[DFT (PBEsol)] zinc-blende ZnSe [F-43m] (remark: doubtful): static k value = 10.3 [measured: static permittivity 9.2 (zincblende)]
[DFT (PBEsol)] Ti3Co [Pm-3m, cubic] (remark: doubtful: the cell and its end members may not have kept one structure): enthalpy of mixing ΔH_mix with respect to pure Fm-3m titanium and Fm-3m cobalt = -69.63 meV atom⁻¹
[r2SCAN meta-GGA] CdZn3Se2Te2 [Cmm2, orthorhombic]: CBM effective mass = 0.10 m₀
[r2SCAN meta-GGA] Sc2InN3 [P-3m1], (10-10) surface, 8.4 Å film: ionization potential (IP) = 3.73 eV
[MS2] Al2In2GaP3As2 [Pm, monoclinic] (remark: doubtful: it includes the strain energy of another functional's geometry): enthalpy of formation = -0.42 eV atom⁻¹
[vdW-DF-C09] cubic TiC, (001) surface, t_film = 12.9 Å: N(E) within ~0.2 eV of EF = 0.135 states/eV per atom
[RPBE] MgMnN2 [I-42d], (110) surface, 4.8 Å film (remark: doubtful: it includes the strain energy of another functional's geometry): surface energy per unit area = 1.20 J/m²
[r2SCAN meta-GGA] Si3GeO8 [P2, monoclinic]: ρ_calc = 4.913 g/cm³, mean nearest-neighbour (NN) spacing = 1.770 Å, a-axis length = 4.134 Å, unit-cell parameter b = 5.108 Å, cell parameter along the c axis = 4.560 Å, lattice angle β of the conventional cell = 90.65 °
[PBEsol+U] Zn2TiO4 [P4122, tetragonal], v_Ti×, 28-atom simulation cell: largest on-site spin moment = 0.690 μ_B
[r2SCAN meta-GGA] SnSi2GeO8 [P-1]: mean interatomic distance between silicon and its 6 nearest neighbouring atoms = 1.808 Å
[PET-MAD-S 1.6 (machine-learned potential)] WMoN2 [P3m1, trigonal]: volume per atom = 11.8 Å³/atom
[MACE-MPA-0 (machine-learned potential)] Al12Ag3Au [Im-3m]: volume per atom = 16.6 Å³/atom
[MACE-MPA-0+D3(BJ) (machine-learned potential)] Mg2SiGeO6 [Cm, monoclinic]: incompressibility = 159 GPa
[rev-vdW-DF2] SnGeSb4Te8 [C2/m, monoclinic]: a-axis length = 27.53 Å, unit-cell parameter b = 4.329 Å, cell parameter along the c axis = 7.517 Å, ρ_calc = 6.327 g/cm³, mean nearest-neighbour (NN) spacing = 3.031 Å, lattice angle β of the conventional cell = 95.38 °
[DFT (PBEsol)] ScInN2, (110) film, about 9 Å thick ({100} on the underlying cubic axes): a-axis length = 4.545 Å, unit-cell parameter b = 4.600 Å, mean nearest-neighbour (NN) spacing = 2.214 Å, thickness excluding van der Waals radii = 6.954 Å
[DFT (PBEsol)] Mg2AsI [P3m1, trigonal], Li_Mg (3-fold site), at a (0001) biaxial strain of -0.75% (ordered structure's axes), site fraction 1/18: a-axis length = 4.390 Å, cell parameter along the c axis = 7.412 Å, average distance from the dopant site to its 3 nearest neighbors = 2.475 Å, relative variation of the volume per atom = -0.011 %